First-principles data

SrBa<sub>3</sub>Au<sub>4</sub> (space group P3m1, trigonal) by MS-PBEl → cell volume per atom 40.6 Å³/atom
In2Al2PAs3 (space group Cmm2), +1.5% biaxial strain in the (001) plane by r2SCAN → cell volume per atom 25.1 Å³/atom
MgZrPt<sub>4</sub>Ga<sub>2</sub> (space group Amm2, orthorhombic), +3% biaxial strain in the (001) plane by PET-OMAD-S (machine-learned potential) → cell volume per atom 16.5 Å³/atom
Mn<sub>2</sub>CoGe (space group F-43m, cubic), at 4 GPa by LDA → cell volume per atom 10.7 Å³/atom